Calculated properties

Task: estimate the r2SCAN+rVV10 result for monoclinic C12H6O2S2 (space group #14).
Answer: closest C–H contact distance 1.08 Å, shortest C–C distance 1.36 Å, closest C–O contact distance 1.36 Å and closest C–S contact distance 1.71 Å

Q: What does r2SCAN shifted to the HSE06 gap give for Ag2HgSnF8 (space group P2/m)?
A: The principal refractive index at 589 nm (43° from a) is 1.58, the index of refraction along b at a wavelength of 589 nm is 1.63 and the index of refraction at 589 nm for light polarized 46° from the c-axis is 1.71.

Task: estimate the r2SCAN result for tetragonal PdAl2 (space group #139).
Answer: ρλ along the worst axis 33.2 ×10⁻¹⁶ Ω m²

Task: estimate the r2SCAN result for monoclinic Mg8Rh2Pd (space group #12).
Answer: heat of formation -0.4 eV/atom